1. Al2 Ir4 Si2 Sr1 [P4/mmm]: PBEsol magnetic moment 0.00 μB/atom
2. Ir3 Ni1 [P6₃/mmc]: r2SCAN magnetic moment 0.67 μB/atom
3. Ba3 O1 Si1 [P6₃cm]: HSE06 magnetic moment 0.00 μB/atom
4. CaMgTe2 [Pnma]: r²SCAN+rVV10 magnetic moment 0.00 μB/atom
5. Nb2WAu [P4/nmm]: r2SCAN magnetic moment 0.00 μB/atom
6. perovskite LaInO₃: HSE06 magnetic moment 0.00 μB/atom
7. Ta1 W8 [R3̄]: r2SCAN magnetic moment 0.00 μB/atom
8. Pd4Au3Bi [I4/mmm]: r²SCAN+rVV10 magnetic moment 0.00 μB/atom
9. Al4 Fe3 [C2/m]: r2SCAN (remark: the magnetic order is undecided) magnetic moment 0.00 μB/atom
10. PmN [Fm-3m]: r2SCAN (remark: 4f moments left out) magnetic moment 0.00 μB/atom
11. Ga1 In1 K2 Te4 [I4̄2m]: r²SCAN+rVV10 magnetic moment 0.00 μB/atom
12. Ba1 Sc2 Se4 [Cmcm]: r²SCAN+rVV10 magnetic moment 0.00 μB/atom
13. LaPrNi8Ru2 [Pmma]: r2SCAN (remark: 4f moments left out) magnetic moment 0.48 μB/atom
14. B1 Ni3 [I4̄]: r2SCAN magnetic moment 0.00 μB/atom
15. MgBeF4 [I41/amd]: r2SCAN magnetic moment 0.00 μB/atom
16. In2 Pt5 Y1 [I4/mmm]: r2SCAN magnetic moment 0.00 μB/atom
17. B5 Hf3 In1 [P6̄m2]: r2SCAN magnetic moment 0.00 μB/atom
18. O8 Pb1 Sr1 W2 [I4̄]: r2SCAN magnetic moment 0.00 μB/atom
19. PbVO3Cl [Pnma]: r²SCAN+rVV10 magnetic moment 0.00 μB/atom
20. Ca4 Li10 Na1 Nb1 S20 Si4 [I4̄2m]: r²SCAN+rVV10 magnetic moment 0.00 μB/atom
21. K2Nd18Te21 [P-62m]: r²SCAN+rVV10 (remark: 4f moments left out) magnetic moment 0.00 μB/atom
22. Mg5 O7 Zn2 [Pmmn]: r2SCAN magnetic moment 0.00 μB/atom
23. D03 Ni₃Sn: r2SCAN magnetic moment 0.00 μB/atom
24. Ag2 O7 Sb2 [Fd3̄m]: r2SCAN (remark: the magnetic order is undecided) magnetic moment 0.15 μB/atom
25. MoGa32Sn7Sb16Te8 [P-42m]: r²SCAN+rVV10 magnetic moment 0.00 μB/atom
26. O4 Rh1 V1 [P4̄2₁m]: r2SCAN magnetic moment 0.00 μB/atom
27. O1 Zr4 [R3̄m]: r2SCAN (remark: the magnetic order is undecided) magnetic moment 0.09 μB/atom
28. Ta43Se7S10 [C2/m]: r²SCAN+rVV10 magnetic moment 0.00 μB/atom
29. Hg1 Mo2 Te4 [P3̄m1]: r²SCAN+rVV10 magnetic moment 0.00 μB/atom
30. Mn4SiB4 [Immm]: r2SCAN (remark: the magnetic order is undecided) magnetic moment 0.00 μB/atom
31. Ga1 Si1 Ta1 [Fdd2]: r2SCAN magnetic moment 0.00 μB/atom
32. C1 Hg1 Ta2 [P3̄m1]: PBEsol magnetic moment 0.00 μB/atom